DFT results

| formula | symmetry | case | functional | remark | result |
|---|---|---|---|---|---|
| wurtzite GaN | P63mc | C on N's site next to Si on Ga's site | HSE06 | - | transition level above valence band (+1/0) 0.21 eV; transition level below conduction band (+1/0) 2.98 eV |
| Cu2CdSiSe2S2 | C2 | (201) facet, S-terminated, with Si beneath, from the bulk band edges | HSE06 | - | electron affinity 4.07 eV |
| strontium pyrotantalate | Cmcm | (010) facet, Sr-terminated, with 2 O beneath, from the bulk band edges | r2SCAN | - | electron affinity 3.18 eV |
| Ga4GeSb2Te | I-42m | chromium on the gallium site | r2SCAN+rVV10 with HSE06 band edges | - | emission width at 300 K (electron capture at charge 0) 0.20 eV |
| CsBrF | I4/mmm | (110) facet, CsBrF-terminated, with CsBrF beneath | r2SCAN+rVV10 | - | outer atoms move out from slab middle (Cs) 0.01 Å; outer atoms move out from slab middle (F) -0.09 Å; outer atoms move out from slab middle (Br) 0.05 Å |
| AgAl3(BO3)4 | R32 | (11-20) facet, O-terminated, with 2 O and Al beneath | r2SCAN | - | work function 7.54 eV |
| ordered Cu2Cd0.5Zn0.5SnS4 | P-42m | lithium on the cadmium site | r2SCAN with HSE06 band edges | - | transition level above valence band (0/-1) 0.06 eV; transition level below conduction band (0/-1) 1.07 eV |
| C28H22CuN8O6 | P-1 | (010) facet, terminated by half a plane of H, with H beneath | r2SCAN+rVV10 | - | tensile surface stress averaged over directions -0.2 N/m |
| K7BaY2B15O30 | R32 | zirconium on the yttrium site | HSE06 | further charges may be stable | transition level above valence band (+1/0) 5.54 eV; transition level below conduction band (+1/0) 0.64 eV |
| Ba3P3N7 | P2/c | (010) surface, ending in 2 Ba over N, from the bulk band edges | HSE06 | - | electron affinity -1.42 eV |
| YAl0.5V0.5O3 | Pnma | random mixed crystal | r2SCAN+U | - | mean nearest neighbour distances (V–O) 2.01 Å; mean nearest neighbour distances (Al–O) 1.93 Å |
| Cd0.743Zn0.257Te | F-43m | random alloy | r2SCAN+rVV10 | - | mixing energy 6.8 meV/atom; interaction parameter 0.071 eV per shared site; density 5.77 g/cm³; volume above Vegard's law -0.3 % |
| Ba3LaIrO6 | R-3c | (01-12) facet, terminated by half a plane of BaLa, with O beneath, from the bulk band edges | HSE06 | The ionisation energy lies outside the usual range, so it may be wrong | ionization energy 1.51 eV |
| B20 RuGe | P213 | C on Ge's site, in the growth that favours it most | r2SCAN with HSE06 band edges | - | formation energy with Fermi level in mid gap 2.53 eV |
| Cs2NaMnF6 | C2/m | (11-1) facet, Cs-terminated, with F beneath, from the bulk band edges | r2SCAN+U | - | ionization energy 4.68 eV |
| 3C-carborundum | - | scandium on the silicon site | r2SCAN with HSE06 band edges | further charges may be stable | zero phonon line (electron capture at charge 0) 1.54 eV; relaxation energy (electron capture at charge 0) 0.38 eV; mean phonon energy (electron capture at charge 0) 78 meV; lower bound on the Huang Rhys factor (electron capture at charge 0) 4.9; classical barrier to nonradiative capture (electron capture at charge 0) 0.89 eV; emission peak if radiative (electron capture at charge 0) 1.16 eV |